Computed values

At the HSE06 level, CaAg2GaGe [I4mm] shows an average DOS within approximately ±0.2 eV of the Fermi level of 0.341 states/eV per atom, a Voigt–Reuss–Hill shear modulus of 25.33 GPa, an E_VRH of 67.22 GPa, a single-crystal elastic constant C11 of 103.5 GPa, a single-crystal elastic constant C12 of 25.58 GPa and a single-crystal elastic constant C13 of 57.82 GPa.
At the r2SCAN level, Mo3TaCN [Imm2, orthorhombic] shows an average DOS within approximately ±0.2 eV of the Fermi level of 0.373 states/eV per atom, an isotropically averaged Drude plasma energy of 3.624 eV and a product of resistivity and electron mean free path, averaged over directions of 17.32 10⁻¹⁶ Ω m².
At the optB88-vdW level, intermetallic Ti2Ag2InGa [P-6m2, hexagonal] shows an average DOS within approximately ±0.2 eV of the Fermi level of 0.947 states/eV per atom.
According to vdW-DF2, intermetallic Ir3PtGa4 [P4/mmm, tetragonal] has an average DOS within approximately ±0.2 eV of the Fermi level of 0.283 states/eV per atom.
According to r2SCAN+SOC, MgIr2Sn2 [P-3m1] has an average DOS within approximately ±0.2 eV of the Fermi level of 0.406 states/eV per atom.
According to WC, BaAgO2 (barium silver oxide) [P4/mmm, tetragonal] has an average DOS within approximately ±0.2 eV of the Fermi level of 0.198 states/eV per atom and an average Fermi velocity of 6.859 10⁵ m/s.
At the HSE06 level, Sc2HfN3 (scandium hafnium nitride) [I4/mmm, tetragonal] shows an average DOS within approximately ±0.2 eV of the Fermi level of 0.147 states/eV per atom, a Voigt–Reuss–Hill shear modulus of 187.8 GPa, an E_VRH of 447.4 GPa, a single-crystal elastic constant C11 of 487.4 GPa, a single-crystal elastic constant C12 of 121.4 GPa and a single-crystal elastic constant C13 of 113.1 GPa.
According to r2SCAN, Zr6CoSe2 [P-62m] has an average DOS within approximately ±0.2 eV of the Fermi level of 0.559 states/eV per atom.
According to r2SCAN, Ti2MoGe2Si4 [C222] has an average DOS within approximately ±0.2 eV of the Fermi level of 0.283 states/eV per atom.
According to r2SCAN, Nb4WCr [P4/mmm] has an average DOS within approximately ±0.2 eV of the Fermi level of 1.050 states/eV per atom.
According to r2SCAN, Pt2AgB (platinum silver boride) [P-3m1, trigonal] has an average DOS within approximately ±0.2 eV of the Fermi level of 0.228 states/eV per atom, an average Fermi velocity of 7.295 10⁵ m/s, a Voigt–Reuss–Hill shear modulus of 34.77 GPa, an E_VRH of 97.31 GPa, a single-crystal elastic constant C11 of 191.2 GPa and a single-crystal elastic constant C12 of 124.8 GPa.
According to HISS, TiCoGe (titanium cobalt germanide) [P63/mmc, hexagonal] (in the unit cell of MnCoGe) has an average DOS within approximately ±0.2 eV of the Fermi level of 0.218 states/eV per atom, a spin polarisation near the Fermi level of -6.68 % and a maximum spin magnetic moment on a single atom of 1.435 Bohr magnetons.
According to HSE06, intermetallic Ta5Mo [P4/mmm, tetragonal] has an average DOS within approximately ±0.2 eV of the Fermi level of 0.988 states/eV per atom.
According to r2SCAN, LaSc2Ga3 [P4/mmm] (-0.8% biaxial strain in the (001) plane) has an average DOS within approximately ±0.2 eV of the Fermi level of 0.450 states/eV per atom, an elastic strain energy of 0.894 meV per atom and an average in-plane stress (tensile positive) of -0.861 GPa.
At the PBEsol level, WTaSi2C4 [P3m1, trigonal] shows an average DOS within approximately ±0.2 eV of the Fermi level of 0.306 states/eV per atom, a Voigt–Reuss–Hill shear modulus of 79.74 GPa, an E_VRH of 214.1 GPa, a single-crystal elastic constant C11 of 379.2 GPa, a single-crystal elastic constant C12 of 123.8 GPa and a single-crystal elastic constant C13 of 142.4 GPa.
According to LDA, intermetallic TiRhCuGa [F-43m, cubic] (biaxial ε∥ = +1.2%, (111) plane) has an average DOS within approximately ±0.2 eV of the Fermi level of 0.823 states/eV per atom and an average Fermi velocity of 2.768 10⁵ m/s.